Calculated properties

elementary step O2* → 2O* on Ru(10-15) with an O precoverage of 8.9 × 10¹⁴ atoms/cm², slab cell with a surface area of 1.35 nm² by rev-vdW-DF2 (remark: not checked against measurements; the layer rearranges into a higher form than its reference, and a lower one may exist; the search may have missed a lower arrangement of the layer) -> reaction energy (each species adsorbed separately) -1.99 eV